Simulation summary

HSE06 on r2SCAN+rVV10 geometries gives a substrate-free HfO2 film with a thickness of 6 cation layers, cut parallel to the (001) plane of the polar Pca21 crystal (c as the polar axis, each termination takes up 3 H2O per cell of area 26 Å², terminations named for their as-cleaved polarity) (remark: not checked against measurements; the film left that phase as it relaxed, and what it became depends on the search; some molecules are loosely bound and turn easily; sensitive to the arrangement of H) a vacuum level offset ΔE_vac (positive polar face minus negative polar face) of -1.30 eV.

r2SCAN+rVV10 with HSE06 band edges gives Cr on Cd's site in wurtzite CdS (P63mc) (remark: this method missed its lab check) a highest thermodynamically stable charge state of 2 e and a minimum stable charge q_min of 0.00 e.

BEEF-vdW on rescaled rev-vdW-DF2 geometries gives W in place of one Mo atom 5.2 Å below the Mo(111) surface (remark: the same calculation in rev-vdW-DF2 missed its lab check on pure metals) a substitutional energy of W at the Mo site (μ_W and μ_Mo from the pure solids) of 0.02 eV.

HSE06 predicts that an O atom (bonded to 2 Si at 1.61 to 1.62 Å with an angle of 135°; 3.0 Å from the defect's centre; 3.1 Å into the amorphous SiO2 from the interface) at an O vacancy with added 2 F (charge 0; 0.4 Å into the amorphous SiO2 from the interface) in a stack of Si(001) with an overlayer of SiO2 (model 2) (remark: one small model of the interface) has a ground-state intrinsic atomic orbital (IAO) charge on the oxygen atom of -0.92 e.